Calculated properties

gas-phase ion-pair formation e⁻ + Ga(MeCp)Me2 → GaMe2⁺ + MeCp⁻ + e⁻ by B2GP-PLYP-D3(BJ)//ωB97X-D3(BJ) (remark: not checked against measurements) -> thermodynamic threshold energy at 0 K 7.23 eV
amorphous indium gallium zinc oxide with an atomic ratio of In:Ga:Zn = 1:1:4, Zn atom (neighbours O at 1.94, 1.96 and 2.09 Å; H at 1.75 Å; nearest metal In at 3.02 Å; 1.75 Å from the defect) at an O vacancy holding one H (charge +1; as H on metal; the missing O was bonded to 1 In and 2 Zn; nearest metals Zn at 1.8 Å, In at 2.0 Å, Zn at 3.0 Å, Zn at 3.1 Å and Ga at 3.1 Å) by DFT-r2SCAN (remark: not checked against measurements; a learned potential made the glass; without the cell's charged background, about 0.2 eV higher per unit of positive charge; with the core hole its sign may differ) -> Zn 1s binding energy shift without final-state effects, relative to the Zn average in the defect-free film 0.58 eV, initial-state zinc 1s core-electron binding energy minus that of the same atom without the defect 0.77 eV
a-In-Zn-O (cation ratio In:Zn = 1:1), O atom (neighbours In at 2.07 Å (which has 5 O), In at 2.09 Å (5 O), Zn at 2.27 Å (5 O)), melt-quench model no. 3, without defects, 1 eV smearing, energy calibration from the experimental ZnO peak position by r2SCAN with half a core hole (remark: not checked against measurements; a learned potential made the glass) -> maximum cross-section σ_max of the 1st of 4 O K-edge absorption peaks 0.88 Mb, peak absorption cross section at the oxygen K edge (2nd peak out of 4) 0.90 Mb, O K-edge XAS peak height (absolute cross section, 3rd of 4 peaks) 0.68 Mb, O K-edge XAS intensity at the top of peak 4 of 4 (as a cross section) 0.54 Mb
second transition state in the aqueous cleavage of the Ta-N bond of TaO(OH)2-NHTaO(OH)2 (a cluster model of the oxidised surface of a nitride of Ta) by H2O2 (keeping its O-O bond), 3 further explicit waters, etchant at 1 mol/L, a path on which the metal first binds the new group; at this point: 2 H transfers by ωB97M-V/SMD//B3LYP-D4 -> Wiberg bond order (WBO) of the tantalum–nitrogen bond to the leaving group 0.39, q_IAO(central Ta) 1.95 e, IAO charge on the leaving N -0.96 e
low-density a-InGaZnO4 model with ρ = 5.53 g·cm⁻³, O atom (bonded to 3 In; to 4 In without the defect; 2.40 Å from the defect) at an O vacancy holding one H (charge +1; as H on metal; the missing O was bonded to 3 In and 1 Ga; nearest metals Ga at 1.9 Å, In at 2.2 Å, In at 2.4 Å, In at 2.6 Å and Zn at 3.3 Å) by DFT-r2SCAN (remark: such values missed their lab check; a learned potential made the glass; includes a lasting rearrangement of the glass; the sign means little, as η is near 1) -> ¹⁷O quadrupole coupling constant (C_Q) 4.57 MHz, electric field gradient asymmetry parameter 0.93
methylated a-SiO2 (SiOCH model) with 2.8 Si-CH3 and 1.4 OH per nm², reaction AcOH → OAc* + H* (by O-H scission, opening one of the surface's Si-O bonds; AcOH = acetic acid), in-plane cell area 1.45 nm² by rev-vdW-DF2//r2SCAN+rVV10 (remark: r2SCAN+rVV10 missed its lab check on barriers; one patch of a glass that a learned potential made; the slab may have a lower form) -> energy of the transition state with respect to the separated reactants 0.86 eV
epitaxial V film lattice-matched in plane to bare cubic TaN(100) by DFT-PBEsol (remark: the same calculation in r2SCAN+rVV10 missed its lab check on wetting; the program warned about an electronic state; depends on the slab's thickness, as the crystal is unstable; a soft, vacancy-free slab, unlike the real crystal; the slab's layers can slide, which moves energies by 0.2 eV) -> adsorption energy per atom of the first monolayer, free-atom reference (positive = exothermic) 5.32 eV
hexagonal TaN (P-6m2), isostructural with WC, tensile axis [2-1-10], superposed isotropic tensile stress held at 2 GPa, remaining stresses relaxed, stress and strain with respect to the hydrostatically expanded crystal by DFT-r2SCAN -> volume change at 1% tensile strain 0.6 %, volume change at 2.5% tensile strain 1.5 %, volume change at 5% tensile strain 3.1 %, volume change at 7.5% tensile strain 4.6 %, volume change at 10% tensile strain 6.1 %, volume change at 12.5% tensile strain 7.6 %
aqueous [MoOF5]²⁻, octahedral, doublet by B3LYP-D4/C-PCM with no outer waters -> smallest bond length between Mo and F 1.977 Å, longest Mo–F bond length 2.040 Å, Mo–O distance (terminal oxo) 1.700 Å
gas-phase dissociative electron attachment e⁻ + AlH(nPr) → AlH + nPr⁻ by B2GP-PLYP-D3(BJ)//ωB97X-D3(BJ) (remark: not checked against measurements) -> thermodynamic threshold energy at 0 K 1.89 eV
tetragonal InPd5Se (P4/mmm), cell and coordinates from the r²SCAN meta-GGA by r2SCAN + Boltzmann transport with a constant mean free path (remark: this method missed its lab check) -> Hall carrier density at 295 K from the absolute value of the average Hall coefficient 1.20 ×10²² cm⁻³, Hall-effect mobility at 295 K per nm of carrier mean free path 2.73 cm²/(V s)
isolated neutral Ni–Cd atom pair, screened-to-unscreened ratio of the internuclear potential, for the lowest state found by scalar-relativistic r2SCAN (remark: not checked against measurements) -> screening function of the repulsive pair potential at 0.3 Å 0.131, screening function of the repulsive pair potential at 0.35 Å 0.103, screening function of the repulsive pair potential at 0.4 Å 0.0818, screening function of the repulsive pair potential at 0.45 Å 0.0663, screening function of the repulsive pair potential at 0.5 Å 0.0534, screening function of the repulsive pair potential at 0.6 Å 0.0336
gas-phase reaction SbH2(OSiMe3) → SbH + SiMe3(OH) by transition-state theory on ωB97M-V//PBE0-D3(BJ) (remark: not checked against measurements; the products need a change of spin) -> log10 k_uni (s⁻¹) in the high-pressure limit at 200 °C -9.8, log10 k_uni (s⁻¹) in the high-pressure limit at 300 °C -5.7, log10 k_uni (s⁻¹) in the high-pressure limit at 400 °C -2.9
H-ended Ge(111), one H bonded to each top-layer Ge atom, reaction Ge-H* + MoO2Cl2 → Ge-MoO2Cl* + HCl (ligand exchange on a hydrogen-ended surface), in-plane supercell area 1.25 nm² by HSE06-D3(BJ)//r2SCAN+rVV10 (remark: not checked against measurements) -> adsorption energy prior to reaction, negative for binding -0.52 eV, reaction energy ΔE, separated reactants → separated products 0.10 eV, pre-desorption reaction energy, from separated reactants to adsorbed products 0.06 eV, E_des (product) 0.04 eV
amorphous Si3N4 with 4.3 NH2 and 4.3 NH per nm², tricarbonyl(trimethylenemethane)ruthenium adsorbed on a full inhibitor layer of butylamine (bound by BuNH2 → C4H11N*; 1.7 per nm²), less one molecule per cell,, 1.16 nm² cell by transition-state theory on optB88-vdW//r2SCAN+rVV10 (remark: not checked against measurements; one patch of a glass that a learned potential made; the slab has a lower form; with estimated vibrations) -> molecular desorption activation energy from the local Arrhenius slope at 250 °C 0.79 eV, common logarithm of k_des in s⁻¹ for the molecularly adsorbed species leaving intact at 150 °C 8.1, common logarithm of k_des in s⁻¹ for the molecularly adsorbed species leaving intact at 250 °C 10.0, common logarithm of k_des in s⁻¹ for the molecularly adsorbed species leaving intact at 350 °C 11.2
bare Si0.5Ge0.5(100), with buckled dimers (p(2×2)), recoil ejection of Ge from the surface, kick along the outward normal to the Ge atom, which has 2 Ge-Ge and 1 Ge-Si bonds to the surface and is outermost, 1.22 nm² cell at 0 K by PBEsol on r2SCAN geometries (remark: not checked against measurements) -> unrelaxed removal energy of neutral Ge (all atoms fixed) 5.57 eV